First-principles data

* LuPd2Si2 in I4/mmm, no. 139, r2SCAN-optimized geometry: PBEsol + Boltzmann transport with a constant mean free path (remark: not checked against measurements) transverse Lorentz-force magnetoresistance Δρ/ρ (mean over three axes, B × MFP = 100 T nm) 0.77 %, transverse Lorentz-force magnetoresistance Δρ/ρ (mean over three axes, B × MFP = 1000 T nm) 27 %, longitudinal orbital MR (three-axis average, field × mean free path = 100 T nm) 0.34 %, longitudinal orbital MR (three-axis average, field × mean free path = 1000 T nm) 13 %
* (2×2)-O_hcp/Ru(0001) at θ_O = 0.25, Co atom (bonded to 10 C) of intact adsorbed CoCp2, 0.99 nm⁻² coverage: r2SCAN on r2SCAN+rVV10 geometries ground-state q_Bader(Co) 0.71 e, q_Bader(Co) with the core hole (hole charge included) 0.56 e, increase in the adsorbate's Bader electron population with the core hole (an overestimate of the charge transfer) 1.12
* unimolecular gas-phase decomposition of MnI(CO)2 to MnI(CO) + CO: CCSD(T)//ωB97X-D3(BJ) (remark: not checked against measurements; spin-contaminated) BDE at 0 K 0.69 eV
* beta-Si3N4 in P63/m, interstitial O next to interstitial O, charge -1, spin 1/2, about C1 symmetry, nucleus: Si with 4 N at 1.72 to 1.74 Å, 2.61 Å from the atom with the most spin: r2SCAN on HSE06 geometries net spin within the atom's Voronoi cell 0.023 electrons